First-principles data

The reaction Ru(acac)2(CO)2 → Ru(acac)2(CO)* + CO (Ru(acac)2(CO)2 = bis(acetylacetonato)dicarbonylruthenium) at a full inhibitor layer of (dimethylamino)trimethylsilane (bound by SiMe3(NMe2) + H* → SiC3H9* + C2H7N; 2.8 per nm²) on a-SiO2 with an OH site density of 4.1 sites/nm² (supercell area 1.45 nm², p_gas = 10 Pa) was studied in transition-state theory on HSE06-D3(BJ)//r2SCAN+rVV10 (remark: not checked against measurements; a higher saddle may lie on the way; from a constrained structure, not a true saddle; one patch of a glass that a learned potential made; the separated products may be too high; the slab has a lower form; with estimated vibrations), where its log10 of the net rate per site in s⁻¹ at 150 °C, ignoring competing reactions equals -30.6, its log10 of the net rate per site in s⁻¹ at 250 °C, ignoring competing reactions equals -25.5 and its log10 of the net rate per site in s⁻¹ at 350 °C, ignoring competing reactions equals -22.0.
Within r2SCAN-D4//ωB97X-D3(BJ), the reaction Fe(CO)(NO)2(g) + e⁻ → Fe(NO)2⁻(g) + CO(g) (remark: not checked against measurements) is found to have a 0 K thermochemical threshold energy of 0.54 eV.
polar orthorhombic (Pca21) HfO2 with Ce on 6.25% of the cation sites ((111) film at -3% biaxial strain, one quasi-random Hf30Ce2O64 cell, single domain, axis 1 the long one and 3 along the polarization as counted from fluorite) was studied in r2SCAN+rVV10 (remark: not checked against measurements), where its piezoelectric modulus d33,f of a laterally clamped film along the surface normal equals -3.97 pm/V.
NH2* on Hf/N-terminated HfN(100) (1.03 nm² surface supercell) was studied in optB88-vdW//rev-vdW-DF2 (remark: not checked against measurements; the surface itself rearranges; the program warned about an electronic state), where its mean formation energy per adsorbate at 12.7 per nm², against NH3(g) and H2(g) equals -1.02 eV, its mean formation energy per adsorbate at 13.6 per nm², against NH3(g) and H2(g) equals -0.83 eV and its mean formation energy per adsorbate at 14.6 per nm², against NH3(g) and H2(g) equals -0.63 eV.
a single gas-phase pair of neutral Rb and Cd atoms (lowest-lying state found, measured from the free-atom dissociation limit) was studied in scalar-relativistic LDA (remark: not checked against measurements), where its two-body interaction energy at 1.3 Å separation equals 60.07 eV, its two-body interaction energy at 1.4 Å separation equals 41.22 eV, its two-body interaction energy at 1.5 Å separation equals 28.61 eV, its two-body interaction energy at 1.6 Å separation equals 20.10 eV, its two-body interaction energy at 1.8 Å separation equals 10.33 eV and its two-body interaction energy at 2 Å separation equals 5.613 eV.
the first intermediate in the aqueous cleavage of the Si-Si bond of Si(OH)3-SiH3 (a cluster model of silicon) by water (2 further explicit waters, in pure water, associative path; at this point: adduct) was studied in B3LYP-D4/C-PCM, where its Si-Si bond distance (bond to the leaving group) equals 2.368 Å.
Within harmonic transition-state theory on rev-vdW-DF2, cyclo[C(CH3)(O)CHCHCHCHCH](ads) → CH3C(O)CHCHCHCHCH(ads) on Mo(110) (remark: this method missed its lab check on barriers) is found to have a log10(k1/s⁻¹), forward step, T = 200 °C of 8.6, a log10(k1/s⁻¹), forward step, T = 300 °C of 9.4, a log10(k1/s⁻¹), forward step, T = 400 °C of 10.0 and a log10 kb(300 °C) in s⁻¹, backward reaction of 4.3.
Within GGA-PBEsol, 3.12 cat.% La + 3.12 cat.% Ga co-doped tetragonal ZrO2 (P42/nmc) with compensating O vacancies on 1.56% of O sites (fully relaxed Zr30LaGaO63 supercell, one special quasi-random structure) (remark: not checked against measurements) is found to have a pseudocubic lattice parameter, shortest axis of 5.087 Å, an intermediate-length cell edge in the pseudocubic setting of 5.090 Å and a largest of the three pseudocubic cell lengths of 5.174 Å.
Within B2GP-PLYP-D3(BJ)//ωB97X-D3(BJ), gaseous RuFCl3 (name: trichlorofluororuthenium) (remark: not checked against measurements; a ground state's spin is unsure) is found to have a vertical ionization energy of 9.64 eV, an AIE of 9.62 eV, an electron affinity at the fixed neutral geometry of 2.71 eV and an EA_adiab of 4.21 eV.
Within HSE06 on r2SCAN geometries, an O atom (bonded to 3 In and 1 Ga; 3.36 Å from the defect) at an O vacancy holding one H (charge +1; as H on metal; the missing O was bonded to 3 In and 1 Ga; nearest metals Ga at 1.9 Å, In at 2.5 Å, In at 2.5 Å, In at 2.6 Å and Ga at 3.3 Å) in reduced-density amorphous InGaZnO4 (ρ = 5.53 g cm⁻³) (remark: such values missed their lab check; a learned potential made the glass) is found to have a ¹⁷O quadrupole coupling constant (C_Q) of -2.22 MHz.
V_GaH_2 near the interface of amorphous Al2O3 on amorphous InGa3Zn2O8 (z = 2.2 Å into amorphous InGa3Zn2O8, with z = 0 at interface 1) was studied in r2SCAN meta-GGA (remark: one site in one model; the defect moves or rebonds away from this site; not checked against measurements), where its binding energy of 2 H relative to free atoms (positive = bound), with the Fermi level at midgap of amorphous InGa3Zn2O8 equals 8.76 eV and its E_bind(2 H) referenced to free atoms, positive for binding, at EF = EC of a-InGa3Zn2O8 equals 7.05 eV.
Off-center N on Mo's site in Mo5Si3 (space group I4/mcm) (the 16k Mo site) was studied in RPBE + defect scattering theory (remark: not checked against measurements; another form has nearly the same energy), where its isotropic average of the dilute-limit defect resistivity per at.% equals 53.9 μΩ cm per at.%.
Within r2SCAN on r2SCAN+rVV10 geometries, the (11-20)-plane 180° domain wall of wz-Al0.833Lu0.167N ((11-20) armchair IDB, one 240-site random-alloy cell) (remark: not checked against measurements; the path didn't fully converge) is found to have a mean Eb for domain wall motion by one step, wall kept flat of 254 mJ/m².
Within RPBE//r2SCAN+rVV10, the reaction O(surface) + 2 HF(g) → 2 F(surface) + H2O(g) on reconstruction of the F-bearing fluorinated (-111) facet of m-ZrO2, with 2.3 O removed per nm² and 2 F put in place of each (surface unit cell of 1.33 nm²) (remark: not checked against measurements; a rebuilt layer, which a real surface needn't reach) is found to have a ΔEr averaged over coverage from 0 to this value of -1.10 eV and an average reaction energy from 1.5 per nm² to this coverage of -0.59 eV.
An O atom (bonded to 4 In; 3.91 Å from the defect) at interstitial H (charge +1; as a hydroxyl; nearest metals Ga at 2.5 Å, In at 2.7 Å, Ga at 2.9 Å, Ga at 3.2 Å and In at 3.2 Å) in a-InGaO (In:Ga = 3:1) was studied in LAK on r2SCAN geometries (remark: such values missed their lab check; a learned potential made the glass), where its ¹⁷O quadrupole coupling constant (C_Q) equals 2.70 MHz.
An O atom (bonded to 2 Ga and 1 Zn at 1.79 to 1.95 Å) in non-crystalline In–Ga–Zn oxide with [In]:[Ga]:[Zn] = 1:4:1 (pristine structure from quench run 2) was studied in HSE06 on r2SCAN geometries (remark: such values missed their lab check; a learned potential made the glass), where its ¹⁷O quadrupole coupling constant (C_Q) equals 4.88 MHz.
the gas-phase DEA reaction ZrF4(C2H4) + e⁻ → ZrF3(C2H4)⁻ + F was studied in r2SCAN-D4//ωB97X-D3(BJ) (remark: not checked against measurements), where its 0 K thermochemical threshold energy equals 4.17 eV.
Within HSE06-D3(BJ)//r2SCAN+rVV10, the reaction O-H* + MoO2Cl2 → O-MoO2Cl* + HCl (first ligand exchange) on Si(111), with one OH on each top Si atom (surface cell area 1.15 nm²) (remark: r2SCAN+rVV10 missed its lab check on barriers) is found to have an activation energy from the adsorbed state of 0.89 eV, a TS energy vs. separated reactants of -0.12 eV, a reverse barrier from the adsorbed products of 0.73 eV and an energetic span δE, max(Ej − Ei) with state j after state i, desorption included of 0.89 eV.
Within GGA-PBEsol, one adsorbed Ir atom on an Ag(111) substrate (remark: the same calculation in r2SCAN+rVV10 missed its lab check on barriers) is found to have a hopping barrier along the easiest diffusion direction of 0.009 eV.
wurtzite ZnO doped with 33.3% Mg on the cation sites ((0001) film, equibiaxial strain +2%, one SQS realization, cell contents Zn32Mg16O48) was studied in r2SCAN meta-GGA (remark: not checked against measurements), where its unit-cell dimension a equals 3.312 Å and its c lattice parameter equals 5.053 Å.
Within optB88-vdW//r2SCAN+rVV10, the reaction HfCp2Me2 → Hf(C5H5)2Me* + Me* (HfCp2Me2 = bis(cyclopentadienyl)dimethylhafnium) on OH-terminated a-MoO3 (4.1 OH/nm²) as a model for molybdenum native oxide (1.46 nm² surface unit cell) (remark: not checked against measurements; one patch of a glass that a learned potential made) is found to have a ΔEr for forming the adsorbed products from the non-interacting reactants of -2.20 eV.
the gas-phase ligand exchange NbCl5 + SiH(CH3)3 → NbHCl4 + SiCl(CH3)3 was studied in ωB97X-D3(BJ), where its molar activation entropy from infinitely separated reactants along the singlet reaction path at 1 bar and 298 K equals -170.9 J/(mol K) and its zero-point vibrational energy contribution to the enthalpy of activation from separated reactants along the singlet path equals 4.1 kJ mol⁻¹.
Ga-doped rutile TiO2 with 2 Ga replacing Ti and 1 O vacancy per 8 formula units (pseudomorphic (110) film on SnO2, lowest-energy arrangement identified, space group P1, parent rutile axes, a ≤ b, single-domain constant-strain response at 0 K) was studied in r2SCAN+rVV10 with PBEsol's Born charges and ε∞ (remark: this method missed its lab check; for one orientation of the dopants; the cell is polar, so this may be a frozen ferroelectric's response; r2SCAN+rVV10 missed a lab check of how strain shifts anatase's soft mode; undoped rutile TiO2 comes out much too soft), where its field-induced polarization perpendicular to the film at 1 MV/cm, for the softer field polarity equals 2.88 μC/cm2 and its volumetric energy storage density (ESD) at 1 MV/cm across the film thickness in the softer bias polarity equals 1.43 J/cm³.
Within HSE06 (relaxed in HSE06), H interstitial in amorphous In-Ga-Zn-O (In:Ga:Zn = 5:1:6) (simulation cell of 162 atoms, sample ID 3) (remark: a learned potential made the glass; the activation energy is too high, to judge by measurements) is found to have an effective long-range hopping barrier with the deepest site as energy zero, charge +1 of 1.30 eV.